DFT results

orthorhombic CaAuZn₄ (Cmcm, no. 63)
functional: r²SCAN
calculated band-gap energy (incl. SOC): 0.00 eV

rhombohedral BaMo₆Te₈ (R3̄, no. 148)
functional: HSE06
calculated band-gap energy (incl. SOC): 0.00 eV

triclinic Sr₂C₂I (P1̄, no. 2)
functional: HSE06
calculated band-gap energy (incl. SOC): 0.00 eV

BiRe2O6 (C2/c)
functional: HSE06
calculated band-gap energy (incl. SOC): 0.00 eV

LaAu2AlGe (P4/nmm)
functional: r²SCAN
calculated band-gap energy (incl. SOC): 0.00 eV

rhombohedral Sr₃LaIr₈ (R3m, no. 160)
functional: r²SCAN
calculated band-gap energy (incl. SOC): 0.00 eV

tetragonal PdPt₅P (P4/mmm, no. 123)
functional: r²SCAN
calculated band-gap energy (incl. SOC): 0.00 eV

monoclinic NaSr₄Sb₃O₁₂ (P2₁/c, no. 14)
functional: HSE06
calculated band-gap energy (incl. SOC): 4.08 eV

hexagonal YPtP (P6̄m2, no. 187)
functional: HSE06
calculated band-gap energy (incl. SOC): 0.00 eV

tetragonal PaPuS₄ (P4/mmm, no. 123)
functional: r²SCAN
calculated band-gap energy (incl. SOC): 0.00 eV

monoclinic Na₃Cd₂PtO₆ (C2/m, no. 12)
functional: r²SCAN
calculated band-gap energy (incl. SOC): 0.00 eV

triclinic Hg₃Bi₄Sb₂ (P1̄, no. 2)
functional: HSE06
calculated band-gap energy (incl. SOC): 0.00 eV

Ba2RhPt3Sb4 (P-4m2)
functional: r²SCAN
calculated band-gap energy (incl. SOC): 0.00 eV

hexagonal CoNi₆Sn (P6̄m2, no. 187)
functional: r²SCAN
calculated band-gap energy (incl. SOC): 0.00 eV

orthorhombic PdTe₂ (Pnma, no. 62)
functional: HSE06
calculated band-gap energy (incl. SOC): 0.00 eV
experiment: PdTe2 (C6, P-3m1): band gap 0 eV (a metal, no gap)

cubic AcPu₂N₄ (Fd3̄m, no. 227)
functional: r²SCAN
calculated band-gap energy (incl. SOC): 0.00 eV

KSrReH9 (Pnma)
functional: HSE06
calculated band-gap energy (incl. SOC): 0.00 eV

rhombohedral TaFeZn (R3̄m, no. 166)
functional: r²SCAN
calculated band-gap energy (incl. SOC): 0.00 eV

SrTa4S8 (P-1)
functional: HSE06
calculated band-gap energy (incl. SOC): 0.00 eV

monoclinic BaMg₃Sn₂ (C2/m, no. 12)
functional: HSE06
calculated band-gap energy (incl. SOC): 0.00 eV

tetragonal La₂SnO (P4/nmm, no. 129)
functional: HSE06
calculated band-gap energy (incl. SOC): 0.00 eV

CaPtGeSi (Cmcm)
functional: r²SCAN
calculated band-gap energy (incl. SOC): 0.00 eV

trigonal Li₂AmN₂ (P3̄m1, no. 164)
functional: r²SCAN
calculated band-gap energy (incl. SOC): 0.00 eV

hexagonal CaAuSb (P6₃/mmc, no. 194)
functional: HSE06
calculated band-gap energy (incl. SOC): 0.00 eV